A Ga atom (bonded to 4 O; 3.32 Å from the defect) at an O vacancy holding two H (charge 0; as two H on metals; the missing O was bonded to 2 In and 2 Zn; nearest metals Zn at 2.1 Å, In at 2.2 Å, Zn at 2.6 Å, In at 3.2 Å and Ga at 3.4 Å) in amorphous InGaZnO₄ with a low mass density of 5.24 g cm⁻³ was studied in LAK on r2SCAN geometries (remark: such values missed their lab check; a learned potential made the glass; includes a lasting rearrangement of the glass), where its ⁷¹Ga quadrupole coupling constant (C_Q) equals 33.5 MHz.